Calculated properties

formula; space group; system; theory; remark; result
intermediate in the aqueous cleavage of the Si-C bond of Si(OH)2F-CH3 (a cluster model of a low-k organosilicate) by OH⁻ with N(CH3)4⁺; -; "3 further explicit waters, etchant at 1 mol/L, its parts already together, associative path; at this point: adduct"; ωB97M-V/SMD//B3LYP-D4; -; "Si-C Wiberg bond order (bond to the leaving group) 0.75; central Si atomic charge (IAO) 1.81 e; IAO atomic charge on the departing C atom -0.93 e"
short-circuited TiN(111)/Al0.67Sc0.33N(0001)/TiN(111) capacitor with a wurtzite film and Ti-terminated electrodes; -; film 8 cation planes thick, ordered alloy, zigzag chains of the rarer cation, NaCl-structure TiN coherently strained to the film, abrupt single-domain model, W-substituted first metal plane of the top electrode, P away from the top interface; RPBE on r2SCAN+rVV10 geometries; "the same calculation in HSE06 missed its lab check; the electrode is strained by up to 5.6%; an electrode reconstructed"; "n-type Schottky barrier with polarisation pointing away from the interface 0.62 eV; electron Schottky barrier height with polarization pointing toward the interface 1.55 eV; EF − EV at the interface that the polarisation points away from 2.42 eV; depth of the valence-band maximum below the electrode Fermi level (P toward the interface) 1.50 eV"
amorphous oxide of In and Ga in the atomic ratio 3:1; -; "In atom (bonded to 5 O; to 4 O without the defect; 2.71 Å from the defect) at an O vacancy holding two H (charge +2; as one H on metal and a hydroxyl; the missing O was bonded to 2 In and 2 Ga; nearest metals Ga at 1.8 Å, In at 2.4 Å, Ga at 2.4 Å, In at 2.4 Å and Ga at 3.4 Å)"; DFT-r2SCAN; "not checked against measurements; a learned potential made the glass; without the cell's charged background, about 0.2 eV higher per unit of positive charge; with the core hole its sign may differ"; "In 1s binding energy shift in the initial-state approximation, relative to the In mean in the pristine film 0.42 eV; initial-state chemical shift of the In 1s XPS binding energy from the same atom's defect-free value 0.22 eV"
NH2/NH-terminated β-Si3N4(0001) (6.0 and 6.0 nm⁻², respectively); -; reaction N-H* + Ta(OEt)5 → N-Ta(OEt)4* + EtOH (first ligand exchange), simulation box cross-sectional area: 1.50 nm2; HSE06-D3(BJ)//r2SCAN+rVV10; -; position of the reacted slab's lowest empty electronic state relative to E_vac after release of any product gas -0.77 eV
amorphous oxide of In and Ga in the atomic ratio 1:2; -; "O atom (bonded to 2 In and 1 Ga; 3.38 Å from the defect) at an O vacancy (charge +2; the missing O was bonded to 2 In and 2 Ga; nearest metals In at 2.0 Å, Ga at 2.3 Å, Ga at 2.4 Å, In at 2.5 Å and In at 3.5 Å)"; DFT-r2SCAN; "such values missed their lab check; a learned potential made the glass; the sign means little, as η is near 1"; "¹⁷O QCC (C_Q) -2.79 MHz; EFG asymmetry parameter η 0.93"
hydroxylated m-HfO2(-111) (2.3 terminal OH nm⁻², 2.3 bridging OH nm⁻²); -; reaction OH* + EtOH → OEt* + H2O (surface group's replacement), simulation box cross-sectional area: 1.31 nm2; HSE06-D3(BJ)//r2SCAN+rVV10; "not checked against measurements; the barrier may be largely the molecule's release from another site; the saddle covers only part of the step"; "forward barrier from the adsorbed state 0.41 eV; transition state energy ETS referenced to the non-interacting reactants -1.03 eV; Ea,rev (from adsorbed products) 0.05 eV; effective activation barrier E_eff (maximum height of any state above any preceding state, desorption included) 1.40 eV"
bare TiN(100); -; "C atom (in C6H14N; bonded to H, N and 2 C; one of 2 alike) of the adsorbed product of the step SiH3* → SiH2* + H* (earlier: SiH3(NiPr2) dissociates at its bond to NiPr2), coverage 0.86 per nm²"; r2SCAN on r2SCAN+rVV10 geometries; the product may have lower forms; "ground-state QTAIM charge of C 0.40 e; max–min spread in initial-state C 1s chemical shifts among like atoms 0.06 eV"
supported Ta_2 cluster on a single layer of MoSe2; -; unreacted with the surface; rev-vdW-DF2; "the same calculation in r2SCAN+rVV10 missed its lab check; rests on an intact structure that is metastable against reacting with the surface; the flat form isn't level"; E_upright/heaped − E_flat 1.04 eV
one Sr atom on free-standing monolayer 1H-MoS2 with two neighbouring empty S columns; -; -; rev-vdW-DF2 on r2SCAN+rVV10 geometries; the same calculation in r2SCAN+rVV10 missed its lab check; "relative energy of the permeation transition state (reference: isolated atom) 0.84 eV; energy change from an adatom on the pristine sheet to the transition state for crossing the sheet 2.15 eV"
solid C3H9B3Cl9N3Si3 (SMILES Cl[Si](Cl)(Cl)CB1NB(C[Si](Cl)(Cl)Cl)NB(C[Si](Cl)(Cl)Cl)N1); -; R3c molecular crystal with 2 formula units in the primitive unit cell; rev-vdW-DF2; "this method missed its lab check on differences between like compounds; this functional's sublimation energies depend on the pseudopotentials"; "energy of sublimation in the static-lattice approximation 156.4 kJ mol⁻¹; enthalpy of sublimation at 298 K 152.1 kJ mol⁻¹; cohesive energy of the crystal relative to unrelaxed molecules 163.9 kJ mol⁻¹; ΔE_relax (isolated molecule, crystal geometry → optimized geometry) -7.5 kJ mol⁻¹"
Mn at the coincidence interface between Ru(0001) and bcc Ta(110); -; 1 solute per 0.76 nm², 6:5 surface unit cell match, twist angle 19.5°, Ta strain 0.2% and -1.8%; DFT-PBEsol; "the same calculation in r2SCAN missed its lab check; an idealized interface, with no sites tried inside the Ta; the conductor would break within itself first"; Rice-Wang ΔW_sep per solute, solute retained on the cleaved Ru surface (< 0 embrittling) -0.04 eV
reaction CO* → C* + O* on Si-terminated TaSi2(10-12) precovered with 5.9 O per nm²; -; slab area 1.53 × 10⁻¹⁴ cm² per cell; harmonic transition-state theory on rev-vdW-DF2; "this method missed its lab check on clean surfaces' barriers; the surface itself rearranges; the barrier may be too high, as the path starts above the reactants' lowest state"; "log10 k_fwd (s⁻¹) at 200 °C -2.1; log10 k_fwd (s⁻¹) at 300 °C 0.3; log10 k_fwd (s⁻¹) at 400 °C 2.0; log10 of the backward rate constant in site⁻¹ s⁻¹ at 300 °C and unit coverages -11.8"
an extra Ag atom in amorphous AlN; -; charge +1, Fermi level at mid-gap, mean over cells' lowest sites; PBEsol on r2SCAN geometries; "not checked against measurements; a learned potential made the glass; the glass settled further in some cells"; "solution energy with respect to elemental bulk Ag 1.56 eV; solution energy relative to an isolated Ag atom -1.52 eV"
rhombohedral yttrium oxide fluoride; R-3m, No. 166; scandium on the yttrium site; DD-RSH-CAM; "less sure for a partly filled d or f shell; the carriers may be the host's own; a charge may not be stable; the host's gap may be too wide"; "(3+/2+) level relative to the valence band maximum 1.64 eV; (3+/2+) level's depth below the conduction band minimum 6.88 eV; (0/2-) level relative to the valence band maximum 7.51 eV; (0/2-) level's depth below the conduction band minimum 1.01 eV"
pentatitanium trisilicide; P6_3/mcm, No. 193; carbon hopping between interstitial positions, along the [001] axis of maximum diffusivity; RPBE + harmonic transition-state theory on rescaled r2SCAN geometries and vibrations; "not checked against measurements; a lower path may have been missed"; "log10 of the diffusion coefficient in m²/s at 100 °C -50.2; log10 of the diffusion coefficient in m²/s at 400 °C -30.6; log10 of the diffusion coefficient in m²/s at 800 °C -21.5; diffusion Ea (local Arrhenius slope, 400 °C) 3.27 eV; log₁₀ of the diffusivity prefactor in m²/s at 400 °C -6.1"
amorphous In-Zn oxide (In:Zn = 2:1); -; O atom (bonded to 4 In at 2.10 to 2.19 Å), defect-free, quenched sample 7; r2SCAN with semicore states; "such values missed their lab check; a learned potential made the glass"; ¹⁷O QCC (C_Q) 1.59 MHz